DFT (PBEsol) run on GaP in P63mc, on the lattice of GaAs finished: mean distance to the nearest neighbour = 2.446 Å, mean distance from the P site to its 4 nearest neighbours = 2.451 Å
DFT (PBE) run on Br6Cs2GePb in P4/mmm, on the lattice of Cs2PbGeI6 finished: mean distance to the nearest neighbour = 3.232 Å, mean distance from the Br site to its 2 nearest neighbours = 3.114 Å